{"compound": "triclinic Hg₄Ti₆Ta₄O₂₅", "space_group": "P-1, triclinic", "system": "species: Hg, start: crystal", "method": "r2SCAN+U", "remark": "the crystal is unstable", "energy to give off solid Hg [eV per Hg atom]": -1.59}